| Formula | Space group | Theory | Result |
|---|---|---|---|
| Hf4ZrAl3C7 | P3m1 | the Boltzmann equation for a metal (on r2SCAN's electron-phonon coupling, with PBEsol's spin-orbit correction) | electron mean free path λ at room temperature (r2SCAN, with any SOC correction) 14.3 nm; phonon-limited electrical resistivity at room temperature (r2SCAN, including any spin-orbit correction) 32.99 micro-ohm cm; 300 K resistivity of 8-nm-wide square nanowires from r2SCAN, corrected for spin-orbit interaction where applicable 48.1 micro-ohm cm; electron Drude lifetime τ_D at room temperature from r2SCAN, with spin–orbit correction if any 18.1 fs; electrical resistivity anisotropy ratio (max/min) 24.27; ρ_ph(300 K) along the most conductive axis 22.44 micro-ohm cm |
| Sc2TiB4N | R-3m | phonons alone in r2SCAN, at 300 K | electron mean free path λ at room temperature (r2SCAN, with any SOC correction) 16.0 nm; phonon-limited electrical resistivity at room temperature 14.70 micro-ohm cm |
| Zr4BeB7 | P6/mmm | phonons alone in r2SCAN, at 300 K | electron mean free path λ at room temperature (r2SCAN, with any SOC correction) 22.3 nm; phonon-limited electrical resistivity at room temperature 7.72 micro-ohm cm |
| YNiC2 | Amm2 | phonons alone in r2SCAN, at 300 K | electron mean free path λ at room temperature (r2SCAN, with any SOC correction) 4.6 nm; phonon-limited electrical resistivity at room temperature 62.51 micro-ohm cm |
| Mg3Al13O2 | P-3m1 | phonons alone in r2SCAN, at 300 K | electron mean free path λ at room temperature (r2SCAN, with any SOC correction) 12.9 nm; phonon-limited electrical resistivity at room temperature 7.72 micro-ohm cm |
| MgZrH4 | P4/mmm | phonons alone in r2SCAN, at 300 K | electron mean free path λ at room temperature (r2SCAN, with any SOC correction) 8.0 nm; phonon-limited electrical resistivity at room temperature (r2SCAN, including any spin-orbit correction) 24.70 micro-ohm cm |
| kotulskite (palladium monotelluride) | - | the Boltzmann equation for a metal (on r2SCAN's electron-phonon coupling, with PBEsol's spin-orbit correction) | electron mean free path λ at room temperature (r2SCAN, with any SOC correction) 4.0 nm; phonon-limited electrical resistivity at room temperature (r2SCAN, including any spin-orbit correction) 34.50 micro-ohm cm; 300 K resistivity of 8-nm-wide square nanowires from r2SCAN, corrected for spin-orbit interaction where applicable 39.0 micro-ohm cm; Drude transport lifetime τ_tr at room temperature 5.0 fs; resistivity anisotropy ρ_max/ρ_min (r2SCAN, with any spin-orbit correction) 1.45; phonon-limited resistivity at room temperature along the most conductive direction (r2SCAN, with any spin-orbit correction) 27.40 micro-ohm cm |
| Y2NiS | Cmcm | phonons alone in r2SCAN, at 300 K | electron mean free path λ at room temperature (r2SCAN, with any SOC correction) 3.8 nm; phonon-limited electrical resistivity at room temperature 58.31 micro-ohm cm |
| Al2B3 | R-3m | phonons alone in r2SCAN, at 300 K | electron mean free path λ at room temperature (r2SCAN, with any SOC correction) 19.1 nm; phonon-limited electrical resistivity at room temperature 6.72 micro-ohm cm |
| Zr2Ge | I4/mcm | phonons alone in r2SCAN, at 300 K | electron mean free path λ at room temperature (r2SCAN, with any SOC correction) 8.9 nm; phonon-limited electrical resistivity at room temperature (r2SCAN, including any spin-orbit correction) 21.37 micro-ohm cm |
| RuPtAl2 | P4/mmm | the Boltzmann equation for a metal (on r2SCAN's electron-phonon coupling, with PBEsol's spin-orbit correction) | electron mean free path λ at room temperature (r2SCAN, with any SOC correction) 27.5 nm; phonon-limited electrical resistivity at room temperature (r2SCAN, including any spin-orbit correction) 8.79 micro-ohm cm; 300 K resistivity of 8-nm-wide square nanowires from r2SCAN, corrected for spin-orbit interaction where applicable 29.4 micro-ohm cm; Drude transport lifetime τ_tr at room temperature 22.3 fs; resistivity anisotropy ρ_max/ρ_min (r2SCAN, with any spin-orbit correction) 1.25; phonon-limited resistivity at room temperature along the most conductive direction (r2SCAN, with any spin-orbit correction) 7.63 micro-ohm cm |
| mitrofanovite Pt3Te4 | - | the Boltzmann equation for a metal (on r2SCAN's electron-phonon coupling, with PBEsol's spin-orbit correction) | electron mean free path λ at room temperature (r2SCAN, with any SOC correction) 10.2 nm; phonon-limited electrical resistivity at room temperature (r2SCAN, including any spin-orbit correction) 23.19 micro-ohm cm; 300 K resistivity of 8-nm-wide square nanowires from r2SCAN, corrected for spin-orbit interaction where applicable 35.5 micro-ohm cm; electron Drude lifetime τ_D at room temperature from r2SCAN, with spin–orbit correction if any 14.8 fs; electrical resistivity anisotropy ratio (max/min) 3.71; ρ_ph(300 K) along the most conductive axis 17.54 micro-ohm cm |